DFT results

## tetragonal MgPd3Au12 [P4/mmm, no. 123], neutral N_i center, 32-atom cell, from the pure elements
DFT (PBEsol) results
E_f: 2.82 eV

## monoclinic Mg2Zn8Se2Te3S5 [Pm, no. 6]
hybrid DFT (HSE06) results
computed Eg: 2.16 eV

## tetragonal TiCrCo2 [P4/mmm, no. 123], neutral Ti_Co center, 32-atom cell
DFT (PBEsol) results
remark: doubtful
density of states N(E) averaged over approximately EF ± 0.4 eV: 0.841 states/eV per atom
near-EF spin polarization: 37.27 %
total magnetic moment per cell: 27.35 μ_B
largest local spin magnetic moment μ_spin: 2.086 μ_B

## orthorhombic Ir2Si [Pnma, no. 62], Mn_Si center, 1 in 8
DFT (PBEsol) results
substitutional energy: 1.50 eV